With SevenNet-l3i5 (machine-learned potential), we obtain for Mg2CdZnO4 in C2/m a volume of 10.8 Å³/atom.